Calculated properties

Pt2Cu2AsPS4 (Cm), at 4 GPa by HSE06 hybrid DFT → average volume per atom 16.5 A^3/atom
IrRh<sub>7</sub> (Fm-3m) by DFT-LDA → average volume per atom 13.3 A^3/atom